Computed values

Compound & Space group & System & Method & Result \\
\hline
Ti-Ta-W compound Ti₂TaW₅ & C2/m & - & r2SCAN & N(E) within ~0.2 eV of E_F 0.934 states/eV per atom \\
K-In compound KIn₂ & Imma & - & PBEsol & N(E) within ~0.2 eV of E_F 0.600 states/eV per atom \\
Au₂ZnSnSTe₃ & Cm & - & r2SCAN+SOC & N(E) within ~0.2 eV of E_F 0.078 states/eV per atom \\
MgYSn2 & P4/mmm & +1.5% shear strain between [001] and [110] & r2SCAN & N(E) within ~0.2 eV of E_F 0.434 states/eV per atom; ⟨v_F⟩ 7.472 10⁵ m/s; E_strained − E_unstrained 0.446 meV per atom; shear stress σ_s 0.399 GPa \\